Computed values

Task: estimate the ωB97X-D3(BJ) result for gaseous MoH2Cl (name: chlorodihydridomolybdenum).
Answer: harmonic vibrational wavenumber (mode 1 of 6, in increasing order) 323 cm-1, harmonic vibrational wavenumber (mode 2 of 6, in increasing order) 395 cm-1, harmonic vibrational wavenumber (mode 3 of 6, in increasing order) 414 cm-1, harmonic vibrational wavenumber (mode 4 of 6, in increasing order) 584 cm-1, harmonic vibrational wavenumber (mode 5 of 6, in increasing order) 1917 cm-1 and harmonic vibrational wavenumber (mode 6 of 6, in increasing order) 1948 cm-1

Q: What does r2SCAN+rVV10 give for the band of the O-H stretch of hydrogen-bonded OH bonded to Si (one mode per cell) at the reacting site after the step O-H* + RuCp2 → O-Ru(C5H5)* + CpH on Q³ α-cristobalite SiO2(101) surface (4.9 SiOH nm⁻²) (cell covering 1.6 square nanometres) (remark: such values missed their lab check in r2SCAN+rVV10; the product may have lower forms)?
A: The harmonic vibrational wavenumber ν̃ is 3530 cm-1 and the harmonic band position after H → D exchange is 2574 cm-1.

Task: estimate the hybrid DFT (HSE06) result for a Zn antisite on the Ga site in InGaZnO4 (P2/m, no. 10) (Ga and Zn ordered in rows, charge +1, spin 1, about Cs symmetry, nucleus: In with 6 O at 2.15 to 2.23 Å, 4.66 Å from the atom with the most spin).
Answer: NQCC of ¹¹⁵In 180 MHz, asymmetry parameter of the electric-field-gradient (EFG) tensor 0.45, spin-up minus spin-down electron count in the atom's Voronoi cell -0.001 electrons, s-orbital spin population in the atom's PAW sphere -0.002 electrons, net p-electron spin within the atom's projector augmented-wave sphere -0.001 electrons and d-projected spin magnetization within the atom's PAW sphere 0.001 electrons

Task: estimate the transition-state theory on r2SCAN+rVV10 result for the reaction PH3(g) → PH2* + H* (dissociative adsorption; PH2 goes to the Si atom and H to the C atom) at the two atoms of one dimer (bare Si and bare C) on clean Si(001)-(2×1) (cell cross-section 2.36 nm² parallel to the surface) (remark: this method missed its lab check on barriers; the adsorbed state is at another site).
Answer: base-10 logarithm of the rate constant (s⁻¹) at 400 °C, with the adsorbed state as the initial state 5.6, base-10 logarithm of the rate constant (s⁻¹) at 600 °C, with the adsorbed state as the initial state 7.2, base-10 logarithm of the rate constant (s⁻¹) at 800 °C, with the adsorbed state as the initial state 8.2 and base-10 logarithm of the rate constant (s⁻¹) at 1000 °C, with the adsorbed state as the initial state 8.9

Q: What does r2SCAN (VASP) give for Sb_Si at the (111) extrinsic stacking fault in Si (Fd-3m, no. 227) (charge state +1) (remark: not checked against measurements)?
A: The segregation energy at the site closest to the fault plane (negative = bound) is -0.002 eV and the minimum segregation energy among sites near the fault, negative if attractive is -0.054 eV.

Task: estimate the RPBE result for a regular Al-O bond near the interface of Al2O3 on Al0.25Ga0.75N(0001) (1.6 Å into the amorphous Al2O3 from interface 1, the Ga face, (0001), of Al0.25Ga0.75N against Al2O3, total charge 0, reaction: Al-O + H2 → Al-H + H-O) (remark: one path at one site in one model; not checked against measurements).
Answer: initial-state energy relative to the isolated neutral site and gas-phase H2 2.17 eV and TS energy referenced to the separated reactants, neutral site and gas-phase H2 2.66 eV

Q: What does DLPNO-CCSD(T)/CBS//B3LYP-D4 plus ωB97M-V/SMD solvation give for the aqueous-phase reaction between Si(CH3)3(OSiH3) and HCl forming SiCl(CH3)3 and SiH3(OH) (1 M in pure H2O, no dissociation, no explicit solvent waters) (remark: checked against only a few measurements)?
A: The Gibbs free energy of reaction at 25 °C is -5.5 kJ mol⁻¹.

Q: What does PBE0-D3(BJ) give for the gas-phase reaction CoCl → Co + Cl?
A: The bond dissociation enthalpy (BDE) at 298 K is 353.1 kJ mol⁻¹ and the ΔS(298 K, 1 bar) for the reaction is 101 J/(mol K).

Task: estimate the DFT (r2SCAN) result for a free-standing (110) slab, 2.95 nm thick, of RuAl (Pm-3m, no. 221) (slab of 14 atomic layers, ordered O adlayer (7.9 atoms/nm²) on the top surface) (remark: magnetic here, unlike the bulk, perhaps spuriously; functionals differ widely on its moments).
Answer: density of states at the Fermi energy per conductor atom 0.756 states/(eV atom)

Q: What does DFT (r2SCAN) give for interstitial O2 in amorphous Ga-Zn-O (Ga:Zn = 2:1) (at a site beside a void where it rests at charge 0 as a triplet O2 molecule, with O bonded to Zn at 2.34 Å, Zn at 2.48 Å, and O bonded to Zn at 2.37 Å, Fermi level at the conduction band minimum, against O2 gas) (remark: a learned potential made the glass; not checked against measurements, and a related check on crystals missed; without dispersion; one site in one model; includes a lasting rearrangement of the glass)?
A: The formation energy at charge 0 is 0.53 eV, the formation energy at charge -1 is -0.65 eV and the formation energy at charge -2 is -1.18 eV.

Task: estimate the CCSD(T)//ωB97X-D3(BJ) result for the gas-phase dissociative ionization e⁻ + SiMe(NEt2) → Si(NEt2)⁺ + CH3 + 2 e⁻ (remark: not checked against measurements).
Answer: thermochemical threshold at 0 K 9.18 eV

Task: estimate the transition-state theory on rev-vdW-DF2//r2SCAN+rVV10 result for the reaction N-H* + Ru(cymene)(chd) → N-Ru(chd)(cymene·H)* (Ru(cymene)(chd) = (1,3-cyclohexadiene)(p-cymene)ruthenium) on AlN(0001) with 3/4 ML NH2 and 1/4 ML NH3 on the top-layer Al atoms (surface cell area 1.00 nm², p = 10 Pa) (remark: this method missed its lab check on sticking probabilities; a lower path may exist; crowded by its periodic images; the polar slab has an unscreened field; with estimated vibrations).
Answer: common logarithm of the forward reaction rate coefficient (per second, from the adsorbed state) at 250 °C -12.0

Q: What does hybrid DFT (HSE06) give for vacancy-compensated Al-doped Pca2₁ Hf0.75Zr0.25O2, Al on 12.5% of cation sites and vacancies on 3.12% of O sites (zero external stress, one Hf21Zr7Al4O62 SQS supercell, one domain, index 1 for the long axis and 3 for the polar axis, pointing along P relative to fluorite) (remark: not checked against measurements)?
A: The piezoelectric stress constant e33 is -2.64 C m⁻², the piezoelectric stress constant e31 is -2.57 C m⁻², the piezoelectric stress constant e32 is -1.20 C m⁻², the piezoelectric stress constant e15 is -0.11 C m⁻² and the piezoelectric stress constant e24 is 0.47 C m⁻².

Task: estimate the r2SCAN+rVV10 result for 3-atom Sb cluster on the TiN(111) surface terminated with a monolayer of NH substituting for the next N layer (most stable isomer lying flat on the surface) (remark: an idealized termination).
Answer: minimum Sb–Sb distance within the cluster 2.77 Å, d_min to surface H 2.98 Å, Σq_Bader over the cluster atoms -0.39 e, ms of the cluster (Hirshfeld, net) 1.5 μB and cluster–support adhesion energy, E_adh (gas-phase cluster fixed in the adsorbed geometry as reference, positive for binding) 1.16 eV

Task: estimate the rev-vdW-DF2 result for the reaction Ti(N(CH3)2)* → Ti(CH3NCH2)* + H* on Si-terminated TiSi(210) (axes b < c < a) (remark: this method puts whole depositions too far uphill).
Answer: surface reaction energy ΔE, each adsorbate in its own cell 0.21 eV

Q: What does hybrid DFT (HSE06) give for a missing Al atom in θ-Al2O3 (C2/m, no. 12) (charge -2, spin 1/2, on the Al site with 4 O at a mean 1.77 Å, about Cs symmetry, nucleus: O with 4 Al at 1.80 to 2.07 Å, 2.62 Å from the atom with the most spin, mean of 2 alike)?
A: The ¹⁷O principal hyperfine coupling constant (smallest in magnitude) is -1.19 MHz, the ¹⁷O A-tensor eigenvalue of intermediate magnitude is -1.24 MHz, the ¹⁷O principal hyperfine coupling constant (largest in magnitude) is -18.7 MHz and the core spin-polarisation contribution to A_iso(¹⁷O) is 4.48 MHz.

Q: What does RPBE give for MeSH adsorbed on bare Cu(111) (molecular adsorbate, areal density 1.14 nm⁻²)?
A: The min. d(S–Cu), adsorbate S to surface Cu is 2.47 Å.

Q: What does transition-state theory on rev-vdW-DF2//r2SCAN+rVV10 give for the ligand transfer F* + CCl4 → Cl* + CFCl3, which hands Cl to a top Ga atom (originally bonded to 3 F and 2 O) on fluorinated β-Ga2O3(010), with 11.6 F per nm² (1.37 nm² cell) (remark: r2SCAN+rVV10 missed its lab check on barriers; the saddle may be that of another motion; the surface is metastable, as it has a lower form)?
A: The log10 of the rate per empty site in s⁻¹ for gas-phase reactant at 1 Torr crossing the barrier at 150 °C is 1.5, the log10 of the rate per empty site in s⁻¹ for gas-phase reactant at 1 Torr crossing the barrier at 250 °C is 1.6, the log10 of the rate per empty site in s⁻¹ for gas-phase reactant at 1 Torr crossing the barrier at 350 °C is 1.7, the base-10 logarithm of the forward rate constant in s⁻¹ at 150 °C, with the adsorbed state as the initial state is 8.0, the base-10 logarithm of the forward rate constant in s⁻¹ at 250 °C, with the adsorbed state as the initial state is 9.0 and the base-10 logarithm of the forward rate constant in s⁻¹ at 350 °C, with the adsorbed state as the initial state is 9.6.

Q: What does PBEsol + defect scattering theory give for Zn substituting for Si in CoSi (P213, no. 198) (remark: not checked against measurements; only the initial slope, as a whole at.% may add far less; may not be converged with the cell's size)?
A: The dilute-limit defect resistivity per at.% is 165 μΩ cm per at.%.

Task: estimate the ωB97M-V//ωB97X-D3(BJ) result for the gas-phase dissociative electron attachment e⁻ + CrH2 → CrH⁻ + H (remark: not checked against measurements; a ground state's spin is unsure; spin-contaminated).
Answer: thermochemical threshold at 0 K 1.69 eV

Task: estimate the HSE06 on r2SCAN+rVV10 geometries result for polar Pca2₁ Hf0.5Zr0.5O2 with cation-site Sc and anion-site F fractions of 6.25% and 3.12% respectively (fully relaxed, one Hf15Zr15Sc2O62F2 SQS, uniform switching through the tetragonal P4_2/nmc structure) (remark: not checked against measurements).
Answer: polarization reversal barrier 62.7 meV per formula unit

Q: What does scalar-relativistic PBE0 give for an isolated pair of neutral Fe and Ru atoms (lowest electronic state found, relative to the separate atoms) (remark: not checked against measurements)?
A: The interaction energy at a separation of 2 Å is -1.356 eV.

In the lab, ZnTe (F-43m) shows a defect level above the valence band of 60.5 meV (for Li, acceptor).
Q: What does r2SCAN+rVV10 with HSE06 band edges + a hydrogenic model with r2SCAN's band mass give for Li substituting for Zn in ZnTe (F-43m, no. 216) (remark: spin-orbit coupling matters here, and is left out; this method missed its lab check)?
A: The trap level Et − Ev (0/-) is 0.07 eV and the trap depth Ec − Et (0/-) is 2.25 eV.

Q: What does PBEsol on HSE06 geometries give for a Si dangling bond (backed by three N) (charge -1; 1.0 Å into the amorphous Si3N4 from the interface at the N face (000-1) of Al0.25Ga0.75N; nearest its centre are Si at 0.0 Å, N at 1.9 Å and N at 1.9 Å) in a stack of Si3N4/Al0.25Ga0.75N stack with interfaces on the polar Al0.25Ga0.75N faces (remark: atoms' shifts narrowly missed their lab check; one small model of the interface)?
A: The initial-state Al 2p XPS shift produced by the defect at a single atomic site 2.9 Å from its center is -0.48 eV, the initial-state Si 2p XPS shift produced by the defect at a single atomic site 3.0 Å from its center is -0.64 eV, the initial-state Ga 2p XPS shift produced by the defect at a single atomic site 3.1 Å from its center is -0.43 eV, the initial-state Ga 2p XPS shift produced by the defect at a single atomic site 3.2 Å from its center is -0.49 eV, the defect-induced Si 2p core-level binding energy shift (initial-state approximation, single atom at 3.4 Å from the defect centre, lower-valued of 2 groups there) is -0.57 eV and the initial-state contribution to the defect-induced Si 2p binding-energy shift ΔEB of an individual atom 3.4 Å from the defect center (algebraically higher of 2 distinct shifts at that distance) is -0.49 eV.